At the r²SCAN+rVV10 level, F2 adsorbed on H-terminated Si(100)-(2×1) with one H per dimer atom (coverage 0.85 per nm², reacted: split into 2 × F (on Si), 1 F-F bond opened) shows a vacuum level shift on adsorption of 0.21 eV.